DFT results

Q: What does PBEsol give for Ca3GaO (space group Pm-3m)?
A: The N(E) within ~0.2 eV of EF is 0.756 states/eV per atom, the polycrystalline shear modulus in the Voigt-Reuss-Hill approximation is 21.01 GPa, the Hill Young's modulus EH is 55.94 GPa, the C11 is 62.69 GPa, the C12 is 51.57 GPa and the C44 is 46.68 GPa.

Task: estimate the PBEsol result for Ir2Pt (space group Immm, No. 71) (fixed Ir2Ni cell).
Answer: N(E) within ~0.2 eV of EF 0.968 states/eV per atom, mean Fermi velocity ⟨vF⟩ 5.619 10⁵ m/s, Drude ħω_p (rms average over x, y and z) 9.259 eV and direction-averaged ρλ 4.088 10⁻¹⁶ Ω m²

Q: What does PBEsol+D3(BJ) give for Au3SF2 (space group Immm, No. 71) (+0.8% axial strain in the [100] direction)?
A: The N(E) within ~0.2 eV of EF is 0.249 states/eV per atom.

Task: estimate the PBEsol result for LuGeTe (space group P4/nmm, No. 129) (fixed ScGeTe cell).
Answer: N(E) within ~0.2 eV of EF 0.447 states/eV per atom, Drude ħω_p (rms average over x, y and z) 5.427 eV, ab-plane unscreened plasma frequency 6.187 eV, ωp ∥ c 3.436 eV, direction-averaged ρλ 13.19 10⁻¹⁶ Ω m² and bulk resistivity × MFP, basal plane 10.68 10⁻¹⁶ Ω m²

Task: estimate the optB86b-vdW+SOC result for TiNiIn5 (space group P4/mmm, No. 123).
Answer: N(E) within ~0.2 eV of EF 0.650 states/eV per atom

Task: estimate the HSE06 result for ordered Sr0.5Ca0.5RuGe (space group P4mm, No. 99).
Answer: N(E) within ~0.2 eV of EF 0.201 states/eV per atom

Q: What does rev-vdW-DF2 give for TiSeTe (space group P-3m1)?
A: The N(E) within ~0.2 eV of EF is 0.452 states/eV per atom.

Q: What does r²SCAN give for VRu2Zn (space group P4/mmm) (-1.5% uniaxial strain along [110], other dimensions held)?
A: The N(E) within ~0.2 eV of EF is 0.625 states/eV per atom, the mean Fermi velocity ⟨vF⟩ is 3.784 10⁵ m/s, the E_strained − E_unstrained is 3.954 meV per atom and the uniaxial stress σ (positive in tension) is -6.531 GPa.

Task: estimate the vdW-DF-cx result for VNi3Se4 (space group P-43m, No. 215).
Answer: N(E) within ~0.2 eV of EF 1.207 states/eV per atom

Task: estimate the BEEF-vdW result for ordered TiPtCuIn0.5Al0.5 (space group P-4m2, No. 115).
Answer: N(E) within ~0.2 eV of EF 0.473 states/eV per atom

Task: estimate the SCAN+rVV10 result for AuSnSb (space group P3m1).
Answer: N(E) within ~0.2 eV of EF 0.416 states/eV per atom and mean Fermi velocity ⟨vF⟩ 11.79 10⁵ m/s

Q: What does HSE06 give for HfZrS2Te2 (space group P-3m1)?
A: The N(E) within ~0.2 eV of EF is 0.224 states/eV per atom.

Q: What does LDA give for ZrV3 (space group Fm-3m, No. 225)?
A: The N(E) within ~0.2 eV of EF is 1.855 states/eV per atom and the mean Fermi velocity ⟨vF⟩ is 3.292 10⁵ m/s.

Q: What does PBEsol give for Nb5Cr (space group Cmmm, No. 65)?
A: The N(E) within ~0.2 eV of EF is 1.271 states/eV per atom.

Q: What does optPBE-vdW give for Zr4PtCu (space group Cmmm, No. 65)?
A: The N(E) within ~0.2 eV of EF is 0.748 states/eV per atom.

Q: What does HSE06 give for Ni4Zn3Al (space group I4/mmm) (on the lattice of Pt4Zn3Al)?
A: The N(E) within ~0.2 eV of EF is 0.282 states/eV per atom.

Task: estimate the WC result for MoCrB2 (space group Amm2).
Answer: N(E) within ~0.2 eV of EF 0.591 states/eV per atom and mean Fermi velocity ⟨vF⟩ 4.042 10⁵ m/s

Q: What does PBEsol give for AuAg2 (space group C2/m, No. 12)?
A: The N(E) within ~0.2 eV of EF is 0.263 states/eV per atom.

Task: estimate the HISS result for ScAu3Al2 (space group P4/mmm, No. 123).
Answer: N(E) within ~0.2 eV of EF 0.255 states/eV per atom

Task: estimate the LDA result for ordered ZrS0.5Se0.5Te (space group P3m1, No. 156) (at 0.5 GPa).
Answer: N(E) within ~0.2 eV of EF 0.289 states/eV per atom

Task: estimate the PBEsol result for D1a WNi4 (-1.2% axial strain in the [110] direction).
Answer: N(E) within ~0.2 eV of EF 0.937 states/eV per atom, E_strained − E_unstrained 1.316 meV per atom and uniaxial stress σ (positive in tension) -2.971 GPa

Q: What does BLYP give for Nb3Au2 (space group I4/mmm, No. 139) (-1.5% axial strain in the [100] direction)?
A: The N(E) within ~0.2 eV of EF is 0.762 states/eV per atom, the E_strained − E_unstrained is 1.666 meV per atom and the uniaxial stress σ (positive in tension) is -1.825 GPa.

Task: estimate the HSE06 result for Na5Sn2 (space group R-3m, No. 166).
Answer: N(E) within ~0.2 eV of EF 0.230 states/eV per atom

Q: What does r²SCAN give for WSi3C4 (space group Amm2)?
A: The N(E) within ~0.2 eV of EF is 0.271 states/eV per atom.